Formula & Symmetry & Case & Theory & Remark & Result \\
\hline
(10-10)-oriented Ti2C surface & No. 164 & 10.5-Å-thick slab & rev-vdW-DF2 & - & DOS within ~0.2 eV of E_F 1.091 states/eV per atom \\
VCuAl & - & (001) surface slab, thickness t ≈ 8 Å & PBEsol & - & lattice parameter a 3.057 angstrom; nearest-neighbor distance averaged over all atoms 2.459 angstrom; thickness t measured between outermost atomic centres 6.776 angstrom \\
La2Ni3Au4 & No. 69 & - & MS-PBEl & doubtful: it includes the strain energy of another functional's geometry & ΔE_f -0.5 eV per atom \\
TiIrCoAl & No. 99 & - & HSE03 & - & DOS within ~0.2 eV of E_F 0.360 states/eV per atom; average Fermi velocity 3.904 10⁵ m/s \\
wolframite-type GaTaO4 & No. 13 & point defect Ca(Ga), 1-in-4 replacement & r2SCAN+rVV10 & - & cell spin magnetic moment 1 μB; maximum site-projected spin moment 0.177 μB \\
(010)-oriented AgCuSnTe3 surface & No. 11 & 4.3-Å-thick slab & PBEsol & doubtful: the gap is so narrow that the bands may be crossed or inverted & calculated lowest direct band-gap energy E_dir 0.373 eV \\
(010)-oriented GeSi5 surface & No. 31 & 11.6 Å thick hydrogen-passivated film & HSE06 & - & VBM depth below vacuum 5.0 eV \\
Y3Ag2Al & P4/mmm & (110) surface, 10.1 Å film & LDA & doubtful: it includes the strain energy of another functional's geometry & surface energy γ 1.2 J m⁻² \\
Co2NiCu2 & No. 166 & - & PBEsol & - & polycrystalline shear wave velocity 3.047 km/s; Debye temperature from elastic constants 459.6 K \\
YScAlInN4 & No. 8 & - & WC & - & hole effective mass (harmonic mean over directions) 0.407 mₑ \\
(001)-oriented VPd2NiGe2 surface & No. 115 & 13.3-Å-thick slab & HSE06 & - & DOS within ~0.2 eV of E_F 0.225 states/eV per atom; spin polarisation of the electronic states near the Fermi level -17.48 %; maximum site-projected spin moment 2.124 μB \\
Hf3Zr3CoSb2 & No. 189 & neutral point defect v(Zr), 27 atoms per supercell, pure elements as reference & MACE-MPA-0 (machine-learned potential) & - & formation energy 2.3 eV \\